[DFT (PBEsol)] tantalum solute at the Σ5 (210)[001] coincidence-site-lattice symmetric tilt boundary in bcc molybdenum, Γ = 1/0.89 atoms/nm² (remark: only its sign in r2SCAN was checked against measurements): Rice-Wang change in cleavage work per impurity atom (negative when embrittling), impurity left in place on cleavage = 0.13 eV